First-principles data

Task: estimate the DFT (LDA) result for La2Co4Ge3As [P4mm].
Answer: density of electronic states g(E) within roughly 0.4 eV on either side of the Fermi level 0.764 states/eV per atom, spin polarization around the Fermi energy 3.88 % and maximum atom-resolved spin moment 0.795 Bohr magnetons

Task: estimate the DFT-r2SCAN result for a Zn-for-Co substitution (site 2 of 2) in NbWIr₃Co₃ intermetallic [No. 38] (1 in every 12 substituted).
Answer: density of electronic states g(E) within roughly 0.4 eV on either side of the Fermi level 0.512 states/eV per atom, spin polarization around the Fermi energy -9.57 %, net spin magnetic moment per cell 10.26 Bohr magnetons and maximum atom-resolved spin moment 1.371 Bohr magnetons